Computed values

We ran DFT (r2SCAN) on molybdenum (No. 229) ((110)[1-10] shear loading, all other σij = 0) and found that its interatomic distance of the Mo-Mo neighbours stretched most by the load at 15.8% strain in shear is 3.423 angstrom, its interatomic distance of the Mo-Mo neighbours stretched most by the load at 17.5% strain in shear is 3.455 angstrom, its interatomic distance of the Mo-Mo neighbours stretched most by the load at 18.4% strain in shear is 3.470 angstrom, its interatomic distance of the Mo-Mo neighbours stretched most by the load at 19.2% strain in shear is 3.487 angstrom and its interatomic distance of the Mo-Mo neighbours stretched most by the load at 21% strain in shear is 3.522 angstrom.